First-principles data

- orthorhombic BaMg₁₄Ga (space group Amm2, No. 38): r²SCAN density of states within about 0.4 eV of the Fermi level 0.437 states/eV per atom